DFT results

wurtzite ZnO (space group P63mc), Na on Zn's site next to S on O's site, charge +1, C1 symmetry
functional: r2SCAN
sulfur–oxygen bond distance in the defect center: 1.722 Å
total spin moment m$_{spin}$: 0 μ_B